Formula & Space group & Case & Functional & Remark & Result \\
\hline
monoclinic HfO₂ & #14 & hafnium-site yttrium (Y_Hf), total magnetic moment 1 μB for q = 0 and 0 μB for q = -1 & HSE06 & the same atoms are lower as another defect; such energies were too low in their lab check & vertical emission energy for recombination of a conduction band electron with the defect in charge state 0 3.96 eV \\
La4B2CI5 & C2/m & r2SCAN structure, axes b < c < a & r²SCAN + Boltzmann transport with a constant mean free path & this method missed its lab check; without dispersion, so weakly bound layers or chains may lie too far apart; a component's sign depends on the scattering that is assumed; so anisotropic that a polycrystal's value can lie far from the mean; numerically unsure, as it hardly conducts in one direction & direction-averaged ordinary low-field Hall coefficient RH at 295 K (negative for electrons) -184 ×10⁻¹⁰ m³/C \\
gaseous MoCl2(OMe)⁺ & - & triplet, cation of: dichloro(methoxo)molybdenum & ωB97M-V//ωB97X-D3(BJ) & the singlet is spin-contaminated, so the true gap is probably about twice this & triplet-to-singlet electronic energy change 0.24 eV \\
the reaction Al(N(CH3)2)Cl* → AlCl* + N(CH3)2* on Al/Ni-terminated NiAl(110) & - & - & rev-vdW-DF2 & this method puts whole depositions too far uphill & ΔrE for separately adsorbed species 0.89 eV \\